Calculations on the point defect Co_Ti in rhombohedral barium metatitanate (1 in 9) with DFT (r2SCAN) yield a unit cell dimension a of 5.682 angstrom, a unit cell dimension c of 6.996 angstrom, an average distance from the dopant site to its 6 nearest neighbors of 2.038 angstrom and a change in cell volume per atom of 0.095 %.